Computed values

Task: estimate the RPBE result for Al diffusion along the coincidence interface of Cu(111) with N-terminated WC-type TaN(0001) (matched at 4:3 surface cells, rotated by 30°, TaN strained by -0.6% and -0.6%) (remark: the same calculation in r2SCAN missed its lab check; an idealized interface).
Answer: energy of Al in the substitutional position above its ground-state configuration there 0.00 eV and energy difference between the substitutional Al–vacancy pair on Cu sites and the most stable state of Al there 0.07 eV